Calculated properties

InYTe$_2$ (space group R3m, rhombohedral) by r2SCAN+rVV10 => Fermi-level density of states g(E$_F$) in the presence of SOC 0.005 per eV per atom
Pd4CuSb2 (space group P4/mmm) by r2SCAN => Fermi-level density of states g(E$_F$) in the presence of SOC 0.46 per eV per atom
CeBePuN3 (space group P21/m) by r2SCAN => Fermi-level density of states g(E$_F$) in the presence of SOC 0.80 per eV per atom
Bi$_4$ScY$_2$La (space group P2/m, monoclinic) by r2SCAN+rVV10 => Fermi-level density of states g(E$_F$) in the presence of SOC 0.16 per eV per atom
SnPdNb$_2$ (space group P4/mmm, tetragonal) by r2SCAN => Fermi-level density of states g(E$_F$) in the presence of SOC 0.84 per eV per atom
Bi$_2$Ag (space group C2/m, monoclinic) by r2SCAN+rVV10 => Fermi-level density of states g(E$_F$) in the presence of SOC 0.40 per eV per atom
Pd5Bi4 (space group C2/m) by r2SCAN => Fermi-level density of states g(E$_F$) in the presence of SOC 0.46 per eV per atom
Yb2Pd(BO3)2 (space group P-1) by r2SCAN => Fermi-level density of states g(E$_F$) in the presence of SOC 0.99 per eV per atom
ScAu2Sn (space group Cmcm) by r2SCAN => Fermi-level density of states g(E$_F$) in the presence of SOC 0.27 per eV per atom
Ca5Ag2Bi5 (space group C2/m) by r2SCAN+rVV10 => Fermi-level density of states g(E$_F$) in the presence of SOC 0.26 per eV per atom
Au$_3$Cr (space group I4/mmm, tetragonal) by r2SCAN => Fermi-level density of states g(E$_F$) in the presence of SOC 0.20 per eV per atom
Ag$_2$BaKTe$_4$ (space group I4mm, tetragonal) by r2SCAN+rVV10 => Fermi-level density of states g(E$_F$) in the presence of SOC 0.18 per eV per atom
Ag2TeSe3 (space group Cc) by r2SCAN+rVV10 => Fermi-level density of states g(E$_F$) in the presence of SOC 0.07 per eV per atom
Sn$_2$PdRhLa (space group P2$_1$/m, monoclinic) by r2SCAN => Fermi-level density of states g(E$_F$) in the presence of SOC 0.57 per eV per atom
Al$_2$RhHf (space group Cmcm, orthorhombic) by r2SCAN => Fermi-level density of states g(E$_F$) in the presence of SOC 0.45 per eV per atom, cohesive energy including spin-orbit coupling 5.42 eV per atom
Ag$_3$Po$_2$Cl$_2$ (space group C2/m, monoclinic) by r2SCAN+rVV10 => Fermi-level density of states g(E$_F$) in the presence of SOC 0.32 per eV per atom